compound  symmetry  method  magnetization M [μ_B/atom]
Ta₂Co₃Ir₃  Pmmm  r²SCAN  0.00
CoTeI  Pmmn  r2SCAN+rVV10  0.00
Na₂UPo₃  C2/m  r2SCAN+rVV10  0.00
CaVAs₂O₇  P2₁/c  r2SCAN+U  0.00
europium(III) tungstate  C2/c  r²SCAN  0.71
C24H24FeN6O2Se2  P-1  r2SCAN+rVV10  0.07
Ni₅FeO₄(BO₃)₂  Pmc2₁  r2SCAN+U  0.00
Zr2TiAl  Fm-3m  r²SCAN  0.62
VCoB  P-62m  r²SCAN  0.54
Tl₃OsBr₇  P1  r2SCAN+rVV10  0.00
Ba4Ag2In  R-3m  r²SCAN  0.06
CaUBr6  C2/c  r2SCAN+rVV10  0.25
MnCu6Au5  Immm  r²SCAN  0.35
MnSnGeCl₆  P3̄1c  r2SCAN+U+rVV10  0.00
KTl₂MoF₆  Fm3̄m  r2SCAN+U  0.30
CuU₃O₁₀  P1̄  r2SCAN+U  0.00